Simulation summary

bare Ru(0001), HfCl4 adsorbed on a full inhibitor layer of 1,3-dimethylimidazol-2-ylidene (bound by IMe → C5H7N2* + ½ H2; 3.8 per nm²), 1.57 nm² cell by transition-state theory on r²SCAN+rVV10 (remark: not checked against measurements; with estimated vibrations) => Arrhenius activation energy of molecular desorption (250 °C) 0.40 eV, log10 of the prefactor of molecular desorption in s⁻¹ (250 °C) 16.5, log10 of the rate constant of molecular desorption in s⁻¹ (150 °C) 11.7, log10 of the rate constant of molecular desorption in s⁻¹ (250 °C) 12.6
layered hexagonal (held flat) Al0.75Sc0.25N with La on 16.7% of the cation sites, clamped to the wurtzite phase's (0001) plane at +3% biaxial strain, one quasi-random Al28Sc12La8N48 cell by r²SCAN (remark: not checked against measurements) => lattice constant a 3.471 Å, lattice constant c 4.717 Å
BH2Cl(a) → BH2(a) + Cl(a) on the W(110) facet by harmonic transition-state theory on rev-vdW-DF2 (remark: this method missed its lab check on barriers) => log10 of the forward rate constant in s⁻¹ (200 °C) 11.4, log10 of the forward rate constant in s⁻¹ (300 °C) 11.7, log10 of the forward rate constant in s⁻¹ (400 °C) 12.0, log10 of the backward rate constant in s⁻¹ (300 °C, per site at unit coverages) 3.7, log10 of the reaction probability per collision from the gas (300 °C) 0.0
amorphous mixed oxide of indium, gallium and zinc in the atomic proportions 10:1:1, O atom (bonded to 3 In at 2.04 to 2.10 Å) (the lower in coupling of 2 such), defect-free, quenched sample 4 by r²SCAN (remark: such values missed their lab check; a learned potential made the glass) => quadrupole coupling C_Q of ¹⁷O 4.52 MHz, field-gradient asymmetry η 0.31